AlN (aluminium nitride), Mo_{Al}, in its lowest form at each charge
functional: DD-r2SCAN
remark: not checked against measurements
relaxation volume of the defect with charge -1, electron chemical potential at the VBM: 9.6 Å³
relaxation volume of the defect with charge -1, electron chemical potential at the CBM: 2.6 Å³
dE_f/dε_∥ ((001) biaxial strain, tension positive, charge state -1, EF = E_VBM): -356 meV/%
strain sensitivity of the defect formation energy under [100] uniaxial tensile stress, signed minimum over orientations (q = -1, Fermi level at VBM): -145 meV/%
max ∂E_form/∂ε for [100] uniaxial stress, tension positive, maximum taken over orientations, charge state q = -1, εF = VBM: -118 meV/%

β-trisilicon tetranitride [P6_3/m, No. 176], Tc_{Si}, in its lowest form at each charge
functional: DD-r2SCAN
remark: not checked against measurements
relaxation volume of the defect with charge +1, electron chemical potential at the VBM: 6.6 Å³
relaxation volume of the defect with charge +1, electron chemical potential at the CBM: 8.9 Å³

CaF2-type nickel disilicide, Pd_{Ni}
functional: GGA-PBEsol
remark: not checked against measurements
relaxation volume: 8.5 Å³
slope of the defect formation energy versus biaxial strain in the (001) plane (tensile positive): -48 meV/%
strain derivative of the defect formation energy under uniaxial tension along [100]: -14 meV/%

beta-gallium sesquioxide [C2/m, No. 12], Ge_{Ga}-V_{Ga}, in its lowest form at each charge
functional: r²SCAN
remark: not checked against measurements
relaxation volume of the defect with charge 0: -6.5 Å³

InGaZnO4 [P2/m], vacancy of Zn next to a vacancy of Zn, with its cations ordered, in its lowest form at each charge
functional: r²SCAN
remark: the pair may not be bound; not checked against measurements
relaxation volume of the defect with charge -3, electron chemical potential at the VBM: -3.3 Å³
relaxation volume of the defect with charge -3, electron chemical potential at the CBM: -12.8 Å³

4H-carborundum, Cu_{i}, in the lowest form on its migration path
functional: r²SCAN
remark: a rival form or path lies close; not checked against measurements
relaxation volume of the defect with charge +1, electron chemical potential at the VBM: 10.3 Å³
relaxation volume of the defect with charge +1, electron chemical potential at the CBM: 10.6 Å³

Ni2Si (dinickel silicide) [Pnma, No. 62], Ni_{Si}
functional: r²SCAN
relaxation volume in a 192-site supercell: -0.5 Å³
separation between the defect atom and its nearest Ni neighbour: 2.36 Å
off-center displacement of the Ni defect atom: 0.18 Å
Q_Bader(Ni), defect atom: -0.03 e

ordered Hf0.5Zr0.5O2 [Pc, No. 7], Ti_{Hf}, an ordered alloy, in its lowest form at each charge
functional: DD-r2SCAN
remark: not checked against measurements
relaxation volume of the defect with charge -2, electron chemical potential at the VBM: 4.3 Å³
relaxation volume of the defect with charge -2, electron chemical potential at the CBM: -0.1 Å³

GaP (gallium monophosphide), P_{Ga}, in its lowest form at each charge
functional: HSE
remark: not checked against measurements
relaxation volume of the defect with charge +2, electron chemical potential at the VBM: -2.0 Å³
relaxation volume of the defect with charge +2, electron chemical potential at the CBM: -8.4 Å³
dE_f/dε_∥ ((001) biaxial strain, tension positive, charge state +2, EF = E_VBM): 12 meV/%
formation energy strain slope, uniaxial tension ∥ [110], q = +2, EF − E_VBM = 0: 6 meV/%

Al (aluminium), Cd_{Al}
functional: RPBE
remark: the same calculation in PBEsol missed its lab check
relaxation volume: 7.8 Å³
slope of the defect formation energy versus biaxial strain in the (111) plane (tensile positive): -40 meV/%
strain derivative of the defect formation energy under uniaxial tension along [100]: -11 meV/%

α-Al2O3 [R-3c], As on Al's site, in its lowest form at each charge
functional: DD-r2SCAN
remark: not checked against measurements
relaxation volume of the defect with charge -1, electron chemical potential at the VBM: 12.7 Å³
relaxation volume of the defect with charge -1, electron chemical potential at the CBM: 4.6 Å³

diamond cubic Si [Fd-3m], interstitial F next to interstitial O, in its lowest form at each charge
functional: HSE
relaxation volume of the defect with charge +1, electron chemical potential at the VBM: 21.6 Å³
relaxation volume of the defect with charge +1, electron chemical potential at the CBM: 18.8 Å³
lowest (most negative or least positive) strain derivative of the formation energy among defect orientations, (001) biaxial tension, charge state +1, Fermi level at the valence band maximum: -171 meV/%
biaxial strain coefficient of the defect formation energy ((001) plane, tensile positive), highest value over all orientations, charge state +1, Fermi energy at the valence-band edge: -158 meV/%
strain sensitivity of the defect formation energy under [110] uniaxial tensile stress, signed minimum over orientations (q = +1, Fermi level at VBM): -143 meV/%
max ∂E_form/∂ε for [110] uniaxial stress, tension positive, maximum taken over orientations, charge state q = +1, εF = VBM: -5 meV/%